With r2SCAN+rVV10, we obtain for the etch step (*O)3Si(OH) + HF(g) → (*O)3SiF + H2O(g) (HF replacing OH) on amorphous SiO2 with a surface OH concentration of 4.1 × 10¹⁴ cm⁻² (site with one Si atom initially bonded to four O atoms (1.60, 1.63, 1.64, 1.64 Å), 1.45 nm² surface cell) (remark: not checked against measurements; one patch of a glass that a learned potential made; one site of one small amorphous model; the surface is metastable, as it has a lower form) a reactant adsorption energy before reaction (negative means binding) of -0.66 eV.